ordered Al0.5In0.5N (Cm) ((001) biaxial strain, ε = -0.75%) was studied in DFT (PBEsol) (remark: doubtful), where its static dielectric constant ε_0 equals 10.8.